C10H13N5O4 [P21] by r2SCAN+rVV10 → occupation n_2p per N atom 3.2, N 2p-band center vs. VBM (occupied states) -4.86 eV
Sc₂Ni₃Ga₅ [No. 36] by r²SCAN → occupation n_4p per Ga atom 2.3, Ga 4p-band center vs. E_F (occupied states) -3.41 eV
YSc₂CuAl₃Ge₂ [No. 38] by r²SCAN → occupation n_3p per Al atom 2.3, Al 3p-band center vs. E_F (occupied states) -3.69 eV, occupation n_4s per Ge atom 1.3, Ge 4s-band center vs. E_F (occupied states) -9.21 eV, occupation n_4p per Ge atom 3.1, Ge 4p-band center vs. E_F (occupied states) -3.20 eV
ZrCoAl₄ [No. 51] by r²SCAN → occupation n_4d per Zr atom 3.2, Zr 4d-band center vs. E_F (occupied states) -2.29 eV, occupation n_3d per Co atom 8.1, Co 3d-band center vs. E_F (occupied states) -2.18 eV, occupation n_3p per Al atom 2.2, Al 3p-band center vs. E_F (occupied states) -4.05 eV
Ca₂Pt₃InGa₄ [No. 115] by r²SCAN → occupation n_5d per Pt atom 9.1, Pt 5d-band center vs. E_F (occupied states) -3.55 eV, occupation n_5s per In atom 1.0, In 5s-band center vs. E_F (occupied states) -6.52 eV, occupation n_5p per In atom 2.3, In 5p-band center vs. E_F (occupied states) -3.88 eV
Zr₃Pd₄In₂ [No. 164] by r²SCAN → occupation n_5p per In atom 2.5, In 5p-band center vs. E_F (occupied states) -2.83 eV
Rb₂SnTe₂ [No. 36] by r2SCAN+rVV10 → occupation n_4p per Rb atom 6.0, Rb 4p-band center vs. VBM (occupied states) -11.23 eV, occupation n_5s per Sn atom 1.7, Sn 5s-band center vs. VBM (occupied states) -6.11 eV, occupation n_5p per Sn atom 2.2, occupation n_5s per Te atom 1.8
NH₄CdCl₃ [No. 62] by r2SCAN+rVV10 → occupation n_3p per Cl atom 5.7, Cl 3p-band center vs. VBM (occupied states) -1.12 eV
Sr₂Sn(Se₄)(OH)₆·6H₂O [No. 2] by r2SCAN+rVV10 → occupation n_1s per H atom 0.4, H 1s-band center vs. VBM (occupied states) -8.03 eV, occupation n_4p per Se atom 4.2, Se 4p-band center vs. VBM (occupied states) -2.62 eV
C₈H₂₃AgN₂O₅ [No. 2] by r2SCAN+rVV10 → occupation n_4d per Ag atom 9.8, Ag 4d-band center vs. VBM (occupied states) -1.94 eV, occupation n_2p per C atom 2.8, C 2p-band center vs. VBM (occupied states) -5.41 eV, occupation n_2p per O atom 4.9, O 2p-band center vs. VBM (occupied states) -4.29 eV
CaY₂Zn₉ [No. 166] by r²SCAN → occupation n_4d per Y atom 2.7, Y 4d-band center vs. E_F (occupied states) -1.85 eV, occupation n_3d per Zn atom 10, Zn 3d-band center vs. E_F (occupied states) -7.45 eV
Y₂FeIr₄B₄ [No. 69] by r²SCAN → occupation n_2p per B atom 2.5, B 2p-band center vs. E_F (occupied states) -4.48 eV
Y4SiSe3 [Cmmm] by r²SCAN → occupation n_4d per Y atom 2.1, occupation n_3p per Si atom 3.3, Si 3p-band center vs. E_F (occupied states) -2.14 eV, occupation n_4p per Se atom 4.7, Se 4p-band center vs. E_F (occupied states) -4.87 eV
Sc₂Sb [No. 129] by r²SCAN → occupation n_3d per Sc atom 2.0, Sc 3d-band center vs. E_F (occupied states) -1.55 eV, occupation n_5s per Sb atom 1.5, Sb 5s-band center vs. E_F (occupied states) -10.11 eV, occupation n_5p per Sb atom 4.0, Sb 5p-band center vs. E_F (occupied states) -3.38 eV
La₅AlS₄ [No. 87] by r2SCAN+rVV10 → occupation n_5d per La atom 2.1, La 5d-band center vs. E_F (occupied states) -2.85 eV, occupation n_4f per La atom 0.2, La 4f-band center vs. E_F (occupied states) -2.32 eV, occupation n_3p per Al atom 2.1, Al 3p-band center vs. E_F (occupied states) -0.88 eV
BaHfS3 [P4/mbm] by r²SCAN → occupation n_5p per Ba atom 6.0, Ba 5p-band center vs. VBM (occupied states) -12.39 eV, occupation n_5d per Hf atom 2.7, occupation n_3p per S atom 4.9, S 3p-band center vs. VBM (occupied states) -2.22 eV
Mn₂CrGa [No. 123] by r²SCAN → occupation n_3d per Mn atom 5.6, Mn 3d-band center vs. E_F (occupied states) -3.45 eV, occupation n_3d per Cr atom 5.0, Cr 3d-band center vs. E_F (occupied states) -2.65 eV, occupation n_4s per Ga atom 1.3, Ga 4s-band center vs. E_F (occupied states) -7.22 eV
Mg₆AuAl₂ [No. 189] by r²SCAN → occupation n_5d per Au atom 9.8, Au 5d-band center vs. E_F (occupied states) -5.39 eV, occupation n_3p per Al atom 3.4, Al 3p-band center vs. E_F (occupied states) -2.60 eV
Ba₂ZnSn₃ [No. 69] by r²SCAN → occupation n_5p per Sn atom 3.5, Sn 5p-band center vs. E_F (occupied states) -2.43 eV
LaY4Sc2 [P1] by r²SCAN → occupation n_5d per La atom 2.6, La 5d-band center vs. E_F (occupied states) -1.04 eV, occupation n_4f per La atom 0.1, La 4f-band center vs. E_F (occupied states) -0.51 eV, occupation n_4d per Y atom 2.1, Y 4d-band center vs. E_F (occupied states) -0.91 eV
C₁₆H₁₆N₂O₅Zn [No. 2] by r2SCAN+rVV10 → occupation n_2p per N atom 3.7, N 2p-band center vs. VBM (occupied states) -4.34 eV, occupation n_1s per H atom 0.7, H 1s-band center vs. VBM (occupied states) -5.30 eV, occupation n_3d per Zn atom 9.9, Zn 3d-band center vs. VBM (occupied states) -4.14 eV
Ti₂CoRh [No. 123] by r²SCAN → occupation n_3d per Ti atom 2.9, Ti 3d-band center vs. E_F (occupied states) -2.45 eV, occupation n_3d per Co atom 7.8, Co 3d-band center vs. E_F (occupied states) -2.59 eV, occupation n_4d per Rh atom 8.3, Rh 4d-band center vs. E_F (occupied states) -3.81 eV
Ti2VSb [P42/mmc] by r²SCAN → occupation n_5p per Sb atom 3.8, Sb 5p-band center vs. E_F (occupied states) -4.27 eV
PbBiCu₄FeS₆ [No. 26] by r²SCAN → occupation n_3d per Cu atom 9.7, Cu 3d-band center vs. VBM (occupied states) -2.27 eV, occupation n_3d per Fe atom 6.4, Fe 3d-band center vs. VBM (occupied states) -3.95 eV, occupation n_3p per S atom 4.8, S 3p-band center vs. VBM (occupied states) -3.93 eV